DFT results

cubic yttria, complex of an Y vacancy defect and a substitutional N impurity at the O site, charge 0, spin 1, on the Y site with 6 O at a mean 2.28 Å, about C1 symmetry, nucleus: Y with 5 O at 2.16 to 2.29 Å and 1 N at 2.70 Å, 2.7 Å from the atom with the most spin; DFT-HSE06 (remark: the isotropic part lacks core polarization); ⁸⁹Y HFC principal value (smallest in magnitude): -4.43 MHz; intermediate-magnitude principal value of the ⁸⁹Y hyperfine tensor: -4.44 MHz; largest-magnitude principal component of A(⁸⁹Y): -7.91 MHz